Within optB88-vdW//rev-vdW-DF2, the reaction Co(PF3)* → Co* + PF3* on Co/Si-terminated CoSi(100) precovered with 15.4 Si per nm² (lateral cell area: 1.17 nm²) (remark: the same calculation in rev-vdW-DF2 missed its lab check on clean surfaces' barriers; the barrier may be too high, as the path starts above the reactants' lowest state; the surface itself rearranges) is found to have an energy of the transition state less that on the clean surface, both relative to the gas of -0.73 eV. Si at the [1-210](10-11) STGB in hcp Ru (tilt axis [1-210], boundary plane (10-11)) (Γ = 1/0.66 atoms/nm²) was studied in RPBE (remark: the same calculation in r2SCAN missed its lab check), where its segregation energy from a substitutional site in bulk Ru (negative if bound) (most stable site) equals -0.78 eV. Within TASK on r²SCAN geometries, InAs (F-43m) with Ge on 1.56% of the As sites (2.8×10²⁰ cm⁻³) (periodic array of neutral dopants, at the undoped r2SCAN+rVV10 lattice, no spin-orbit coupling) (remark: not checked against measurements) is found to have a shift of the valence band edge on doping (aligned at the host's cores) of 0.082 eV, a spectral weight kept by the valence band edge of 90 %, a share of the valence band edge on Ge of 5.7 %, a shift of the conduction band edge on doping (aligned at the host's cores) of 0.040 eV, a spectral weight kept by the conduction band edge of 99 % and a share of the conduction band edge on Ge of 0.7 %. Within unimolecular rate theory on CCSD(T)//PBE0-D3(BJ), gaseous CH3CH2CH3 (partial pressure 10 Pa in 100 Pa of N2) (remark: the same calculation in ωB97M-V missed its lab check on main-group rates) is found to have a log10 of an upper bound on the total one-step unimolecular decomposition rate in s⁻¹ (100 °C) of -32.0, a log10 of an upper bound on the total one-step unimolecular decomposition rate in s⁻¹ (200 °C) of -21.1, a log10 of an upper bound on the total one-step unimolecular decomposition rate in s⁻¹ (300 °C) of -14.1, a log10 of an upper bound on the total one-step unimolecular decomposition rate in s⁻¹ (400 °C) of -9.2 and a temperature at which an upper bound on the total one-step unimolecular decomposition rate reaches 0.01 s⁻¹ of 655 °C. A C atom (in C2H5O; bonded to 3 H and C) of reacted Si(OEt)4 (split into C6H15O3Si (on Ir and O) and C2H5O (on Ir)) on Ir(111)-(2×2)-O (θ = 1/4, fcc sites) (at a coverage of 0.98/nm²) was studied in r²SCAN ΔSCF on r²SCAN+rVV10 geometries (remark: its lab check passed, but had no case like this; other products may be lower), where its core-level C 1s binding energy (from the Fermi level, calibrated to one measured line) equals 283.56 eV. Within DFT (r2SCAN), a Ga atom (bonded to 4 O; 2.80 Å from the defect) at interstitial H (charge -1; as H on metal; nearest metals In at 1.9 Å, Ga at 2.0 Å, Ga at 2.1 Å, Ga at 2.8 Å and Zn at 3.4 Å) in amorphous In-Ga-Zn-O (In:Ga:Zn = 4:2:3) (remark: not checked against measurements; a learned potential made the glass; usually not the lowest form at this charge; without the cell's charged background, about 0.2 eV higher per unit of positive charge; with the core hole its sign may differ) is found to have an initial-state Ga 1s binding-energy shift (relative to its element's mean in the defect-free film) of -0.20 eV and an initial-state Ga 1s binding-energy shift (relative to the same atom without the defect) of 0.01 eV. Within DFT (r2SCAN), Mo substituting for La in hexagonal La2O3 (P-3m1, trigonal) (remark: the spin is unsure) is found to have a unpaired electrons (charge +3) of 0.0, a unpaired electrons (charge +2) of 1, a unpaired electrons (charge +1) of 2, a unpaired electrons (charge -1) of 4, a unpaired electrons (charge -2) of 3 and a unpaired electrons (charge -3) of 2. Be substituting for Cu in cuprite Cu2O was studied in hybrid DFT (HSE06) (remark: spin-orbit coupling matters here, and is left out; this method missed its lab check), where its transition level above valence band (+1/0) equals 1.66 eV, its transition level below conduction band (+1/0) equals 0.38 eV, its transition level above valence band (0/-1) equals 1.90 eV and its transition level below conduction band (0/-1) equals 0.13 eV. Within harmonic transition-state theory on RPBE//rev-vdW-DF2, the reaction cyclo[CH2CH2CH2CHCHCH]* → chd* + H* on Si-terminated C49-TiSi2(021) (axes a < c < b) (chd: 1,3-cyclohexadiene) is found to have a log10 of the backward rate constant in s⁻¹ (300 °C, per site at unit coverages) of 6.6. Within PBEsol ΔSCF on r²SCAN geometries, the mean line of the regular N atoms inside the electrode in a stack of monoclinic HfO2(001) between TaN(001) electrodes (remark: one small model of the interface; the stack has a lower, rebuilt form) is found to have a core-level N 1s binding energy (from the Fermi level, calibrated to one measured line) of 398.01 eV. Mg/Ti co-substituted wurtzite GaN with cation-site fractions of 8.33% Mg and 8.33% Ti ((0001) thin film under -2% biaxial strain, one quasirandom Ga40Mg4Ti4N48 supercell) was studied in r²SCAN+rVV10 (remark: not checked against measurements), where its lattice constant a equals 3.140 Å and its lattice constant c equals 5.237 Å. Within B3LYP-D4/C-PCM, the second transition structure along the aqueous pathway for H3O⁺-assisted Si–O scission by HF in SiO2 modeled as a Si(OSiH3)2(OH)-OSiH3 cluster (3 further explicit waters, etchant at 1 mol/L, its parts already together, associative path; at this point: H transfer) is found to have a Si-O distance (bond to the leaving group) of 1.818 Å and a magnitude of the imaginary frequency of 504 cm-1. Within r²SCAN-D4//ωB97X-D3(BJ), gaseous BiI3 (name: bismuth triiodide) (remark: not checked against measurements) is found to have a vertical ionization energy of 8.77 eV, an adiabatic ionization energy (the cation is rearranged) of 8.70 eV and an adiabatic electron affinity of 2.65 eV. Within DFT (r2SCAN), a Zn atom (bonded to 4 O; 3.35 Å from the defect) at an O vacancy holding two H (charge +2; as one H on metal and a hydroxyl; the missing O was bonded to 4 In; nearest metals In at 2.3 Å, In at 2.3 Å, In at 2.3 Å, In at 2.6 Å and Ga at 3.6 Å) in amorphous InGaZnO4 of low density (5.53 g/cm³) (remark: not checked against measurements; a learned potential made the glass; without the cell's charged background, about 0.2 eV higher per unit of positive charge; with the core hole its sign may differ) is found to have an initial-state Zn 1s binding-energy shift (relative to its element's mean in the defect-free film) of -0.16 eV and an initial-state Zn 1s binding-energy shift (relative to the same atom without the defect) of 0.23 eV. Within scalar-relativistic ωB97M-V, a two-atom system of uncharged S and Ba in free space (lowest-energy state found, zero impact parameter, as a function of c.m. collision energy) (remark: not checked against measurements) is found to have a distance of closest approach (at 1 eV) of 1.896 Å, a distance of closest approach (at 3 eV) of 1.825 Å, a distance of closest approach (at 10 eV) of 1.659 Å, a distance of closest approach (at 30 eV) of 1.431 Å, a distance of closest approach (at 100 eV) of 1.138 Å and a distance of closest approach (at 300 eV) of 0.846 Å. the gas-phase dissociative electron attachment e⁻ + NHtBu → (CH3)2CNH + CH3⁻ (parent molecule: tert-butylaminyl radical) was studied in r²SCAN-D4//ωB97X-D3(BJ) (remark: not checked against measurements), where its thermochemical threshold energy at 0 K equals 0.70 eV.